Calculated properties

At the RPBE ΔSCF on r²SCAN+rVV10 geometries level, a C atom (in CO; bonded to O, and to 3 Rh of the surface; one of 2 alike) of reacted dicobalt hexacarbonyl tert-butylacetylene (split into C10H10Co2O4 (on Rh) and 2 × CO (on Rh)) on bare Rh(111) slab (surface coverage 1.01 nm⁻²) (remark: its lab check passed, but had no case like this; other products may be lower) shows a BE(C 1s) relative to the Fermi edge with single-line experimental calibration of 285.20 eV.